DFT results

180° DW on (11-20) in wurtzite-type BN, armchair domain wall between opposite polarities, -4% biaxial strain transverse to the polar axis
functional: r²SCAN
remark: not checked against measurements
EDW: 1096.0 mJ/m²
barrier to domain-wall propagation by one step, whole wall moving together: 1049.8 mJ/m²
polarisation change across the domain wall: 455.0 μC cm⁻²

180° DW on (11-20) in wurtzite-type GaN, armchair domain wall between opposite polarities, +1% biaxial strain transverse to the polar axis
functional: HSE06 on r²SCAN+rVV10 geometries
remark: not checked against measurements
EDW: 340.4 mJ/m²
barrier to domain-wall propagation by one step, whole wall moving together: 294.3 mJ/m²

(010) 180° DW in polar Pca21-phase HfO2, tetragonal-like pattern retained with a half-cell shift of the polar layers, biaxial strain of -2% normal to the polar axis
functional: r²SCAN
remark: not checked against measurements
EDW: 436.6 mJ/m²
areal energy barrier for the whole domain wall to move by one step, oxygen not leaving its cation tetrahedron: 125.1 mJ/m²
cross-wall polarization change (O staying in its cation tetrahedron): 117.5 μC cm⁻²

(011) wall between head-to-tail 90° domains in the polar o-phase (Pca21) of Hf0.5Zr0.5O2, a twin that exchanges b and c, by the operation (-a,c,b), cations ordered in planes that alternate along a
functional: r²SCAN+rVV10
remark: not checked against measurements
EDW: 567.5 mJ/m²
areal energy barrier for the whole domain wall to move by one step, oxygen not leaving its cation tetrahedron: 140.9 mJ/m²
critical field for rigid domain-wall motion at 0 K with oxygen remaining in its cation tetrahedron: 14 MV/cm
cross-wall polarization change (O staying in its cation tetrahedron): 76.5 μC cm⁻²
excess thickness due to the domain wall: 7 pm

(110) 180° DW in polar Pca21-phase ZrO2, a twin that exchanges a and b, by the operation (b,-a,-c)
functional: PBEsol
remark: not checked against measurements; the cell's two walls differ
EDW: 476.9 mJ/m²
areal energy barrier for the whole domain wall to move by one step, oxygen not leaving its cation tetrahedron: 42.7 mJ/m²

180° DW on (11-20) in wurtzite-type BeO, armchair-oriented inversion boundary
functional: PBEsol
remark: not checked against measurements
EDW: 255.3 mJ/m²
barrier to domain-wall propagation by one step, whole wall moving together: 281.6 mJ/m²
polarisation change across the domain wall: 247.4 μC cm⁻²

180° DW on (31-40) in wurtzite-type ZnO, IDB* wall with one kink per 3.5 unit cells, moving by kink propagation, -1% biaxial strain in the basal plane
functional: PBEsol
remark: not checked against measurements
EDW: 190.8 mJ/m²
barrier to domain-wall propagation by one step, whole wall moving together: 72.9 mJ/m²
polarisation change across the domain wall: 179.2 μC cm⁻²

(110) boundary between ferroelectric domains with polarizations 180° apart in tetragonal PbTiO3, under -1% biaxial strain in the plane normal to the polar axis
functional: HSE06 on r²SCAN+rVV10 geometries
remark: not checked against measurements
EDW: 245.7 mJ/m²

180° DW on (10-10) in wurtzite-type Al0.500Sc0.250Ga0.250N, zigzag IDB* wall, 1 random configuration, cell size 216 sites
functional: r²SCAN+rVV10
remark: not checked against measurements
EDW: 213 mJ/m²
average activation energy per unit wall area for moving a flat domain wall by one step: 389 mJ/m²

180° DW on (10-10) in wurtzite-type Al0.417Ga0.583N, zigzag IDB* wall, 1 random configuration, cell size 216 sites
functional: PBEsol on r²SCAN+rVV10 geometries
remark: not checked against measurements
EDW: 300 mJ/m²
average activation energy per unit wall area for moving a flat domain wall by one step: 525 mJ/m²

180° DW on (21-30) in wurtzite-type AlN, IDB* wall with one kink per 2.5 unit cells, moving by kink propagation, -1% biaxial strain in the basal plane
functional: PBEsol
remark: not checked against measurements
EDW: 303.2 mJ/m²
barrier to domain-wall propagation by one step, whole wall moving together: 204.4 mJ/m²
polarisation change across the domain wall: 277.3 μC cm⁻²

the 180° domain wall on (11-20) in wurtzite Al0.833Sc0.083Y0.083N, the armchair inversion boundary, one random arrangement of 240 sites
functional: r²SCAN on r²SCAN+rVV10 geometries
remark: not checked against measurements
EDW: 239 mJ/m²
average activation energy per unit wall area for moving a flat domain wall by one step: 237 mJ/m²

the 180° domain wall on (11-20) in wurtzite AlP, the armchair inversion boundary, at +3% biaxial strain across the polar axis
functional: PBEsol
remark: not checked against measurements
EDW: 182.1 mJ/m²
barrier to domain-wall propagation by one step, whole wall moving together: 195.4 mJ/m²
polarisation change across the domain wall: 172.6 μC cm⁻²

(100) 180° DW in polar Pca21-phase Zr0.75Hf0.25O2, with the tetragonal pattern kept and the polar layers shifted by half a cell, cations ordered with one Hf in each 12-atom cell
functional: r²SCAN+rVV10
remark: not checked against measurements; the cell's two walls may interact
EDW: 406.3 mJ/m²
areal energy barrier for the whole domain wall to move by one step, oxygen not leaving its cation tetrahedron: 12.1 mJ/m²
critical field for rigid domain-wall motion at 0 K with oxygen remaining in its cation tetrahedron: 0.57 MV/cm

the 180° domain wall on (21-30) in wurtzite GaP, an IDB* with a kink every 2½ cells, whose step moves those kinks, at +3% biaxial strain across the polar axis
functional: r²SCAN+rVV10
remark: not checked against measurements
EDW: 243.2 mJ/m²
barrier to domain-wall propagation by one step, whole wall moving together: 171.9 mJ/m²
polarisation change across the domain wall: 179.7 μC cm⁻²

180° (10-10) wall in R3c-structured LiTaO3, X DW, +1% biaxial strain ⊥ Ps
functional: r²SCAN
remark: not checked against measurements
EDW: 85.7 mJ/m²
barrier to domain-wall propagation by one step, whole wall moving together: 10.5 mJ/m²
polarisation change across the domain wall: 117.7 μC cm⁻²

180° DW on (21-30) in wurtzite-type ZnS, IDB* wall with one kink per 2.5 unit cells, moving by kink propagation, -4% biaxial strain in the basal plane
functional: r²SCAN
remark: not checked against measurements
EDW: 239.4 mJ/m²
barrier to domain-wall propagation by one step, whole wall moving together: 118.1 mJ/m²
polarisation change across the domain wall: 142.8 μC cm⁻²

(010) 180° DW in polar Pca21-phase Zr0.986Si0.014O2, continuous tetragonal order, polar layers lined up across the wall, single disorder realization, 216 sites
functional: r²SCAN+rVV10
remark: not checked against measurements; a lower form on the path isn't counted
EDW: 226 mJ/m²

(110) 180° DW in polar Pca21-phase Hf0.75Zr0.25O2, a twin that exchanges a and b, by the operation (b,a,-c), cations ordered with one Zr in each 12-atom cell
functional: r²SCAN
remark: not checked against measurements
EDW: 518.1 mJ/m²
areal energy barrier for the whole domain wall to move by one step, oxygen not leaving its cation tetrahedron: 105.1 mJ/m²
cross-wall polarization change (O staying in its cation tetrahedron): 104.1 μC cm⁻²

180° DW on (10-10) in wurtzite-type Al0.917Mg0.056Ta0.028N, zigzag IDB* wall, 1 random configuration, cell size 216 sites
functional: LDA on r²SCAN+rVV10 geometries
remark: not checked against measurements
EDW: 244 mJ/m²
average activation energy per unit wall area for moving a flat domain wall by one step: 508 mJ/m²

the 180° domain wall on (10-10) in wurtzite Zn0.750Cd0.250O, the zigzag inversion boundary IDB*, one random arrangement of 216 sites
functional: PBEsol on r²SCAN+rVV10 geometries
remark: not checked against measurements
EDW: 132 mJ/m²
average activation energy per unit wall area for moving a flat domain wall by one step: 210 mJ/m²

the 180° domain wall on (11-20) in wurtzite Ga0.625Sc0.375N, the armchair inversion boundary, one random arrangement of 240 sites
functional: HSE06 on r²SCAN+rVV10 geometries
remark: not checked against measurements
EDW: 223 mJ/m²
average activation energy per unit wall area for moving a flat domain wall by one step: 155 mJ/m²

the 180° domain wall on (10-10) in wurtzite AgI, the zigzag inversion boundary IDB*, at -3% biaxial strain across the polar axis
functional: r²SCAN+rVV10
remark: not checked against measurements; the cell's two walls may interact; sensitive to the k-mesh; a lower form on the path isn't counted
EDW: -70.4 mJ/m²

180° DW on (10-10) in wurtzite-type Al0.926Y0.037B0.037N, zigzag IDB* wall, 1 random configuration, cell size 216 sites
functional: r²SCAN+rVV10
remark: not checked against measurements
EDW: 234 mJ/m²
average activation energy per unit wall area for moving a flat domain wall by one step: 524 mJ/m²